First-principles data

crystal; space group; system; functional; incompressibility [GPa]
AlNi6Ru; P4/mmm; -; SevenNet-0 (machine-learned potential); 218
Cu7Ag2NiPd2; Pmm2; -; MACE-MPA-0 (machine-learned potential); 130
HfTiN2; P4/mmm; on the lattice of HfZrN2; DFT (PBE); 165
InGaSe2; P-6m2; -; PET-OMat-S+D3(BJ) (machine-learned potential); 30
CdMgSe2; I-42d; -; MACE-MPA-0 (machine-learned potential); 42
half-Heusler BiPtY; -; -; revPBE; 83
ScBe2N2Cl; P-6m2; -; SevenNet-l3i5+D3(BJ) (machine-learned potential); 175
Sr2NbTiO6; P4/mmm; -; SevenNet-l3i5 (machine-learned potential); 163